First-principles data

formula	symmetry	theory	remark	top zone-centre optical mode [1/cm]
Hf<sub>2</sub>Ti<sub>3</sub>O<sub>10</sub>	R-3m	SevenNet-l3i5 (machine-learned potential)	without LO-TO splitting	649
NbTaO<sub>4</sub>	Pmn2<sub>1</sub>	PET-MAD-S 1.6 (machine-learned potential)	without LO-TO splitting	658